Simulation summary

## Sr10As2Se7 (P-1)
r2SCAN results
formation energy: -2.09 eV/atom

## Sc3Rh4Hg2H (I4/mmm)
r2SCAN results
formation energy: -0.65 eV/atom

## Zr3Bi2P2 (R-3m)
r2SCAN+D4 results
formation energy: -1.00 eV/atom

## Y2Zr5O13 (P1)
r2SCAN results
formation energy: -3.80 eV/atom

## MgZnTe2 (P-4m2)
r2SCAN+rVV10 results
formation energy: -0.76 eV/atom

## Ba2ZnO3 (Imm2)
r2SCAN results
formation energy: -2.34 eV/atom

## K3Hf4Ti8N16 (R3m)
r2SCAN results
formation energy: -1.58 eV/atom

## CsPdGa2 (R-3m)
r2SCAN+rVV10 results
formation energy: -0.36 eV/atom

## YNiSi (I41md)
r2SCAN results
formation energy: -0.84 eV/atom

## BaCu3Ni4(P2O7)4 (P2)
r2SCAN+U results
formation energy: -2.11 eV/atom

## Sc5O4N2 (P-3m1)
r2SCAN results
formation energy: -3.09 eV/atom

## MgPdPtPb (Cmcm)
PBEsol results
formation energy: -0.46 eV/atom

## NiGe(OH)6 (P21)
r2SCAN+U results
formation energy: -1.30 eV/atom

## La4Be61Si6 (P321)
r2SCAN results
formation energy: -0.10 eV/atom

## Li5V12O30 (Amm2)
r2SCAN results
formation energy: -2.54 eV/atom

## KLuTe2 (R-3m)
HSE06 results
formation energy: -1.54 eV/atom